Computed values

A boron substitutional on hafnium in monoclinic hafnium oxide (net spin 2 μB at charge +1 and 1 μB at charge 0) was studied in HSE06 (remark: it has rearranged away from the named sites; the same atoms are lower as another defect), where its ΔQ (+1/0) equals 3.35 amu^½ Å and its maximum atomic displacement between charge states +1 and 0 equals 0.14 angstrom.
A molybdenum interstitial in 4H-silicon carbide (net spin 3 μB at charge +3 and 2 μB at charge +2) was studied in HISS (remark: the spin is unsure), where its ΔQ (+3/+2) equals 0.95 amu^½ Å and its maximum atomic displacement between charge states +3 and +2 equals 0.07 angstrom.
Within HISS, a phosphorus substitutional on oxygen in alpha-quartz silica in #154 (net spin 1 μB at charge +4 and 0 μB at charge +3, in a metastable form at charge +3) (remark: it has rearranged away from the named sites; one charge is never the lowest (negative U); a lower electronic state was found; an unsure charge correction) is found to have a ΔQ (+4/+3) of 2.48 amu^½ Å and a maximum atomic displacement between charge states +4 and +3 of 0.25 angstrom.
Within DD-r²SCAN, a technetium substitutional on gallium in GaN (gallium nitride) (net spin 2 μB at charge +2 and 1 μB at charge +1) is found to have a ΔQ (+2/+1) of 1.37 amu^½ Å and a maximum atomic displacement between charge states +2 and +1 of 0.08 angstrom.
Sn on Si's site next to interstitial Si in diamond cubic Si in Fd-3m (net spin 1 μB at charge +1 and 0 μB at charge 0, in a metastable form at charge +1) was studied in r2SCAN (remark: one charge is never the lowest (negative U); it has rearranged away from the named sites; the pair isn't bound at some charges), where its ΔQ (+1/0) equals 8.84 amu^½ Å and its maximum atomic displacement between charge states +1 and 0 equals 1.28 angstrom.
An antimony substitutional on nitrogen in beta-silicon nitride (on the N site with 3 Si neighbours at a mean 1.74 Å, net spin 0 μB at charge -2 and 1 μB at charge -3) was studied in HISS (remark: it has rearranged away from the named sites; one charge is never the lowest (negative U)), where its ΔQ (-2/-3) equals 5.06 amu^½ Å and its maximum atomic displacement between charge states -2 and -3 equals 0.38 angstrom.